According to r2SCAN ΔSCF on r2SCAN+rVV10 geometries, a surface Zn atom (bonded to 4 O, and to F of the adsorbate; 1.2 Å below the adsorbate-free surface's top heavy atom) beside intact adsorbed BF3 on hydroxylated (0001) slab of wurtzite ZnO (bridging OH: 5.6 nm⁻²) (coverage 0.92 per nm²) (remark: its lab check passed, but had no case like this; the slab has an unscreened polarization field; a bond of the surface opens) has a final-state component of the Zn 2p3/2 CLS (referenced to the substrate line) of 0.44 eV.